With DFT (r2SCAN), we obtain for the 197Au Mössbauer spectrum of monoclinic Ba₈NiPdAu₂ (space group P2/m) a quadrupole splitting (Au) of 0.90 mm/s, a field gradient Vzz (Au) of 8.15 ×10²¹ V/m² and a field gradient's asymmetry (Au) of 0.53. With DFT (r2SCAN), we obtain for the 193Ir Mössbauer spectrum of CaRhIr2Al4 (space group R-3m) a quadrupole splitting (Ir) of 0.18 mm/s, a field gradient Vzz (Ir) of 1.19 ×10²¹ V/m² and a field gradient's asymmetry (Ir) of 0.00. Calculations on the 197Au Mössbauer spectrum of tetragonal AuCl (space group I4₁/amd) with r²SCAN+rVV10 yield a quadrupole splitting (Au) of -3.34 mm/s, a field gradient Vzz (Au) of -31.4 ×10²¹ V/m² and a field gradient's asymmetry (Au) of 0.07. Calculations on the 193Ir Mössbauer spectrum of orthorhombic MoRh₂Ir (space group Amm2) with DFT (r2SCAN) yield a quadrupole splitting (Ir) of 0.63 mm/s, a field gradient Vzz (Ir) of 3.91 ×10²¹ V/m² and a field gradient's asymmetry (Ir) of 0.51. With DFT (r2SCAN), we obtain for the 193Ir Mössbauer spectrum of tetragonal YRhIrGe₂ (space group P4/nmm) a quadrupole splitting (Ir) of 1.18 mm/s, a field gradient Vzz (Ir) of 7.65 ×10²¹ V/m² and a field gradient's asymmetry (Ir) of 0.00. Calculations on the 193Ir Mössbauer spectrum of ScHf2NiIr2Al3 (space group Amm2) with DFT (r2SCAN) yield a quadrupole splitting (Ir) of 6.09 mm/s, a field gradient Vzz (Ir) of 39.5 ×10²¹ V/m² and a field gradient's asymmetry (Ir) of 0.05. With DFT (r2SCAN), we obtain for the 193Ir Mössbauer spectrum of tetragonal CoRhIr₂ (space group I4/mmm) a quadrupole splitting (Ir) of 0.68 mm/s, a field gradient Vzz (Ir) of 4.41 ×10²¹ V/m² and a field gradient's asymmetry (Ir) of 0.00. With DFT (r2SCAN), we obtain for the 197Au Mössbauer spectrum of orthorhombic KAuO₂ (space group Cmcm) a quadrupole splitting (Au) of -1.35 mm/s, a field gradient Vzz (Au) of -12.1 ×10²¹ V/m² and a field gradient's asymmetry (Au) of 0.54. With DFT (r2SCAN), we obtain for the 193Ir Mössbauer spectrum of cubic FeIrP (space group F4̄3m) a quadrupole splitting (Ir) of -0.06 mm/s, a field gradient Vzz (Ir) of -0.42 ×10²¹ V/m² and a field gradient's asymmetry (Ir) of 0.00. With DFT (r2SCAN), we obtain for the 197Au Mössbauer spectrum of tetragonal PdAg₄Au₄ (space group I4/mmm) a quadrupole splitting (Au) of 0.59 mm/s, a field gradient Vzz (Au) of 5.05 ×10²¹ V/m² and a field gradient's asymmetry (Au) of 0.79. Calculations on the 193Ir Mössbauer spectrum of tetragonal NiRuIrPt (space group P4mm) with DFT (r2SCAN) yield a quadrupole splitting (Ir) of 0.62 mm/s, a field gradient Vzz (Ir) of 4.00 ×10²¹ V/m² and a field gradient's asymmetry (Ir) of 0.00. With DFT (r2SCAN), we obtain for the 197Au Mössbauer spectrum of tetragonal SrPd₂Au₄ (space group I4/mmm) a quadrupole splitting (Au) of 2.37 mm/s, a field gradient Vzz (Au) of 20.3 ×10²¹ V/m² and a field gradient's asymmetry (Au) of 0.79.